manganese bismuth (10-10) surface in No. 194, 14.9 Å film
functional: MACE-MPA-0 (machine-learned potential)
surface energy: 0.72 J m-2

ordered Ta0.5Nb0.5C (11-20) surface in No. 187, 3.7 Å film
functional: MACE-MPA-0 (machine-learned potential)
surface energy: 2.32 J m-2

lithium thiogallate (100) surface in No. 31, 9.5 Å film
functional: MACE-MPA-0+D3(BJ) (machine-learned potential)
surface energy: 0.55 J m-2

zinc oxide (10-10) surface, 8.4 Å film
functional: PBEsol
surface energy: 0.99 J m-2

ordered In0.4Ga0.6As (11-20) surface in No. 160, 8.2 Å film
functional: PBEsol
surface energy: 0.56 J m-2

beta-lead(II) fluoride (111) surface, 3.5 Å film
functional: SevenNet-0 (machine-learned potential)
surface energy: 0.32 J m-2

α-quartz germania (0001) surface, 19.0 Å film
functional: MACE-MPA-0+D3(BJ) (machine-learned potential)
surface energy: 0.81 J m-2

ordered PbS0.5Se0.5 (11-20) surface in No. 166, 8.6 Å film
functional: r2SCAN+rVV10
remark: doubtful: it includes the strain energy of another functional's geometry
surface energy: 0.46 J m-2